DFT results

r2SCAN gives the fluorine–fluorine complex (F_O–F_O) in wurtzite BeO (P63mc) (in the q = 0 charge state) (remark: leaves out electrons in basins with no nucleus) a Bader charge of Be (one atom 2.9 Å from the defect's centre) of 1.73 e, a Bader charge of O (one atom 3.0 Å from the defect's centre) of -1.73 e, a Bader charge of Be (one atom 3.0 Å from the defect's centre, the lower in value of 2 sorts there) of 1.41 e, a Bader charge of Be (one atom 3.0 Å from the defect's centre, the higher in value of 2 sorts there) of 1.72 e, a Bader charge of O (one atom 3.4 Å from the defect's centre) of -1.72 e and a Bader charge of O (mean over 2 atoms 3.6 Å from the defect's centre) of -1.72 e.

r2SCAN gives the beryllium–vacancy complex (Be_B–v_N) in c-BN (charge 0, atom: Be with 3 N at 1.63 Å, part of the defect) (remark: the vacancy's electrons may be shared out unevenly) a Bader charge of Be (ground state) of 1.64 e.

r2SCAN predicts that Be migration by the interstitial mechanism in WC (P-6m2) has a Bader charge of Be (in the lowest state) of 1.44 e, a magnetic moment of Be (in the lowest state) of 0 μB, a relaxation volume (in the lowest state) of 5.5 Å³ and a shortest Be-C distance (in the lowest state) of 1.72 Å.

r2SCAN predicts that beryllium on the silicon site (Be_Si) in Ni2Si (Pnma) has a Bader charge of Be of 1.51 e, a magnetic moment of Be of 0 μB, a relaxation volume of -4.0 Å³ and a shortest Be-Ni distance of 2.26 Å.